According to HSE06 ΔSCF on r²SCAN+rVV10 geometries, a surface Ga atom (bonded to 5 O, and to Br of the adsorbate; 1.7 Å below the adsorbate-free surface's top heavy atom) beside reacted HBr (split into Br (on Ga) and H (on O)) on hydroxyl-covered β-Ga<sub>2</sub>O<sub>3</sub>(010) slab with 5.8 terminal and 5.8 bridging OH per nm² of surface (areal coverage of 0.73 per square nanometer) (remark: its lab check passed, but had no case like this; its calibration, in a metal, may not carry over; other products may be lower) has a core-level Ga 2p3/2 binding energy (from the vacuum level of the adsorbate-free surface, calibrated to one measured line) of 1122.66 eV.
According to r²SCAN ΔSCF on r²SCAN+rVV10 geometries, a Ga atom (bonded to 3 Cl, and to O of the surface) of intact adsorbed GaCl3 on SiO<sub>2</sub>(101) (α-cristobalite, OSiMe3: 2.4 nm⁻², OH: 2.4 nm⁻²) (areal coverage of 0.61 per square nanometer) (remark: its lab check passed, but had no case like this; one of several forms of this termination; its calibration, in a metal, may not carry over) has a core-level Ga 2p3/2 binding energy (from the vacuum level of the adsorbate-free surface, calibrated to one measured line) of 1123.91 eV.
According to r²SCAN ΔSCF on r²SCAN+rVV10 geometries, a surface Ga atom (bonded to 3 As, and to S of the adsorbate; 0.6 Å below the adsorbate-free surface's top heavy atom) beside intact adsorbed H2S on bare In0.5Ga0.5As(110) (coverage 0.69 per nm²) (remark: its lab check passed, but had no case like this; the alloy is an ordered stand-in; its calibration, in a metal, may not carry over) has a core-level Ga 2p3/2 binding energy (from the vacuum level of the adsorbate-free surface, calibrated to one measured line) of 1121.87 eV.
According to r²SCAN ΔSCF on r²SCAN+rVV10 geometries, a surface Ga atom (bonded to H and 3 N; 0.1 Å above the adsorbate-free surface's top heavy atom) beside reacted GeH4 (split into GeH3 (on N) and H (on Ga)) on bare, unpassivated (10-10) GaN (areal coverage of 1.01 per square nanometer) (remark: its lab check passed, but had no case like this; its calibration, in a metal, may not carry over; other products may be lower) has a core-level Ga 2p3/2 binding energy (from the vacuum level of the adsorbate-free surface, calibrated to one measured line) of 1121.94 eV.
At the HSE06 ΔSCF on r²SCAN+rVV10 geometries level, a surface Ga atom (bonded to 3 As, and to O of the adsorbate; 0.4 Å below the adsorbate-free surface's top heavy atom; one of 2 alike) beside intact adsorbed O3 on bare GaAs(110) (coverage 0.74 per nm²) (remark: its lab check passed, but had no case like this; its calibration, in a metal, may not carry over; at best metastable, as a reacted form is lower; a bond of the surface opens) shows a core-level Ga 2p3/2 binding energy (from the vacuum level of the adsorbate-free surface, calibrated to one measured line) of 1122.14 eV.